Calculated properties

* a-SiO2 (4.1 OH/nm²), reaction Ru(PhEt)(Et-chd) → Ru(PhEt)* + Et-chd (Ru(PhEt)(Et-chd) = (1-ethyl-1,4-cyclohexadiene)(ethylbenzene)ruthenium) at a full inhibitor layer of bis(dimethylamino)dimethylsilane (bound by SiMe2(NMe2)2 + H* → SiC4H12N* + C2H7N; 2.1 per nm²), 1.45 nm² surface unit cell, gas-phase pressure of 10 Pa: transition-state theory on rev-vdW-DF2//r2SCAN+rVV10 (remark: not checked against measurements; from a constrained structure, not a true saddle; one patch of a glass that a learned potential made; the slab has a lower form; the true top may be higher; with estimated vibrations) Arrhenius activation energy of the reaction from the adsorbed state (250 °C) 3.08 eV, log10 of the rate constant of the reaction from the adsorbed state in s⁻¹ (250 °C) -16.6, log10 of the reaction probability per collision (250 °C) -29.2